First-principles data

* amorphous InGaZnO4, O atom (bonded to 1 In, 1 Ga and 1 Zn; 3.16 Å from the defect) at an O vacancy (charge +2; the missing O was bonded to 1 In, 1 Ga and 1 Zn; nearest metals Zn at 2.3 Å, In at 2.6 Å, Ga at 2.7 Å, Zn at 3.2 Å and In at 3.4 Å): DFT-r2SCAN (remark: not checked against measurements; a learned potential made the glass; without the cell's charged background, about 0.2 eV higher per unit of positive charge; with the core hole its sign may differ) O 1s binding energy shift without final-state effects, relative to the O average in the defect-free film 0.04 eV, initial-state O 1s core-level binding energy shift relative to the same atom in the defect-free structure 0.15 eV
* amorphous In-Ga-Zn oxide (In:Ga:Zn = 2:1:1), O atom (bonded to 3 In and 1 Zn; 3.95 Å from the defect) at an O vacancy holding one H (charge +1; as H on metal; the missing O was bonded to 2 In and 1 Ga; nearest metals In at 2.1 Å, In at 2.4 Å, Zn at 2.6 Å, Ga at 2.7 Å and Zn at 3.1 Å): DFT-r2SCAN (remark: not checked against measurements; a learned potential made the glass; without the cell's charged background, about 0.2 eV higher per unit of positive charge; with the core hole its sign may differ) O 1s binding energy shift without final-state effects, relative to the O average in the defect-free film 0.01 eV, initial-state O 1s core-level binding energy shift relative to the same atom in the defect-free structure 0.00 eV
* amorphous Ga2O3, O atom (bonded to 3 Ga; 2.65 Å from the defect) at an O vacancy holding two H (charge +2; as one H on metal and a hydroxyl; the missing O was bonded to 4 Ga; nearest metals Ga at 1.8 Å, Ga at 2.1 Å, Ga at 2.2 Å, Ga at 2.4 Å and Ga at 3.3 Å): DFT-r2SCAN (remark: not checked against measurements; a learned potential made the glass; without the cell's charged background, about 0.2 eV higher per unit of positive charge; with the core hole its sign may differ) O 1s binding energy shift without final-state effects, relative to the O average in the defect-free film 0.36 eV, initial-state O 1s core-level binding energy shift relative to the same atom in the defect-free structure -0.06 eV